Computed values

r2SCAN run on La2PtAl6 (space group #164) finished: color coordinate L* = 80, CIE a* = 2, colour coordinate b* = 3, C* value in CIELAB color space = 3
r2SCAN run on Ni4Zn3Ga (space group #51) finished: color coordinate L* = 79, CIE a* = 1, colour coordinate b* = 11, C* value in CIELAB color space = 11
r2SCAN run on Sc6CoIn2 (space group #189) finished: color coordinate L* = 73, CIE a* = 5, colour coordinate b* = 0.00, C* value in CIELAB color space = 5
r2SCAN run on Nb12PtZn3 (space group #47) finished: color coordinate L* = 83, CIE a* = 1, colour coordinate b* = 0.00, C* value in CIELAB color space = 1
r2SCAN run on YRhAl5 (space group #123) finished: color coordinate L* = 78, CIE a* = 1, colour coordinate b* = 3, C* value in CIELAB color space = 3
r2SCAN run on Sc5In2Si2 (space group #64) finished: color coordinate L* = 75, CIE a* = 3, colour coordinate b* = 3, C* value in CIELAB color space = 4
r2SCAN run on RhAu3Zn7 (space group #63) finished: color coordinate L* = 85, CIE a* = 1, colour coordinate b* = 3, C* value in CIELAB color space = 3
r2SCAN run on Pt3In2Bi (space group #63) finished: color coordinate L* = 80, CIE a* = 2, colour coordinate b* = 3, C* value in CIELAB color space = 4
r2SCAN run on La8IrCu2 (space group #12) finished: color coordinate L* = 84, CIE a* = -2, colour coordinate b* = 8, C* value in CIELAB color space = 8
r2SCAN run on LaCuAl5 (space group P4/mmm) finished: color coordinate L* = 84, CIE a* = -3, colour coordinate b* = 0.00, C* value in CIELAB color space = 3
r2SCAN run on Sc3MgRh4 (space group R-3m) finished: color coordinate L* = 75, CIE a* = 4, colour coordinate b* = 17, C* value in CIELAB color space = 17
r2SCAN run on Tb3Se4 (space group #220) finished: color coordinate L* = 52, CIE a* = 6, colour coordinate b* = -11, C* value in CIELAB color space = 13